Simulation summary

Task: estimate the transition-state theory on rev-vdW-DF2//r2SCAN+rVV10 result for the reaction Ru(acac)2(CO)2 → Ru(acac)2(CO)* + CO (Ru(acac)2(CO)2 = bis(acetylacetonato)dicarbonylruthenium) at a full inhibitor layer of bis(dimethylamino)dimethylsilane (bound by SiMe2(NMe2)2 + H* → SiC4H12N* + C2H7N; 2.1 per nm²), less one molecule per cell, on amorphous SiO2 film surface with an areal OH density of 4.1/nm² (1.45 nm² cell, gas at 10 Pa) (remark: not checked against measurements; an unconfirmed saddle; one patch of a glass that a learned potential made; the reference layer relaxed to a lower form; the slab has a lower form; with estimated vibrations).
Answer: log10 of net reaction events per site per second at 150 °C, disregarding competing reactions -23.4, log10 of net reaction events per site per second at 250 °C, disregarding competing reactions -19.6 and log10 of net reaction events per site per second at 350 °C, disregarding competing reactions -17.1